monoclinic BaTi2O5 (10-1)/tetragonal InGaP2 (100) [zincblende (110)] junction | r2SCAN+rVV10 with HSE06 band edges | band offset VBM(BaTi2O5) − VBM(InGaP2) -2.40 eV | band offset CBM(BaTi2O5) − CBM(InGaP2) -0.61 eV